{"formula": "Rb4ZrTiSb4", "sg": "I222", "xc": "hybrid DFT (HSE06)", "cell volume per atom [Å^3/atom]": 43}
{"formula": "PtPd₆Au₂", "sg": "C2/m", "xc": "DFT (PBEsol)", "cell volume per atom [Å^3/atom]": 15}